compound, system, method, remark, result
entrance complex for the Hf(CH₃O)₃(HCHO) + HCl abstraction channel of the gas-phase Cl + Hf(CH₃O)₄ reaction, doublet, PBE0-D3(BJ)//ωB97X-D3(BJ), not checked against measurements, H − H(separated reactants) at 298 K -92.8 kJ mol⁻¹
"Si(110) with a full monolayer of H, one bound to each top Si atom", "N atom (in N2, which has no bond to the surface; bonded to N; one of 2 alike) of reacted N2O (split into N2 (with no bond to the surface) and O (on Si)), coverage 0.80 per nm²", r²SCAN on r²SCAN+rVV10 geometries, other products may be lower, ground-state partial charge on N from Bader analysis -0.07 e
gaseous ZnC11H23NO in the saturated vapor over solid Zn2(C9H18NO)2(Et)2 (C9H18NO has SMILES CC1(C)CCCC(C)(C)N1[O-]), "molecular crystal, space group P-1, 1 formula unit per primitive cell, an ordered model of a disordered crystal", rev-vdW-DF2, "this method missed its lab check on differences between like compounds; melting and decomposition are ignored; this method overstates metal-organics' vapor pressures, on average over tenfold; this functional's sublimation energies depend on the pseudopotentials", amount fraction at the temperature at which the equilibrium vapour pressure is 1 Torr 0.62
amorphous 1:4:1 indium-gallium-zinc oxide, "H atom (of a hydroxyl; nearest O at 0.974 and 2.01 Å; its O has In at 2.11 Å (which has 5 O), In at 2.17 Å (5 O)) at interstitial H (charge -1; as a hydroxyl; nearest metals Ga at 2.5 Å, In at 2.7 Å, In at 2.8 Å, In at 3.2 Å and Ga at 3.2 Å)", LAK on r²SCAN geometries, "such values missed their lab check, which had only other elements; a learned potential made the glass; metals trap two of the electrons, and in HSE06 such forms are almost never as stable as charge +1", C_Q (e²qQ/h) of ²H 0.268 MHz; η (EFG) 0.09